Co diffusion along the coincidence interface of Cu(111) with N-terminated wurtzite AlN(000-1), matched at 13:9 surface cells, rotated by 13.9°, AlN strained by -2.2% and -2.2%
functional: RPBE
remark: the same calculation in r2SCAN missed its lab check; an idealized interface; may depend on the cell's width; the cell's two interfaces act on each other across the thin layer
activation enthalpy of diffusion in the [-101] direction, including any defect formation enthalpy: 0.87 eV
activation enthalpy of diffusion in the [1-21] direction, including any defect formation enthalpy: 0.87 eV
minimum activation energy over directions, referenced to bulk diffusion: -0.98 eV
Q_gb − Q_v + E_seg (minimum over directions, E_seg < 0 for segregation): -1.03 eV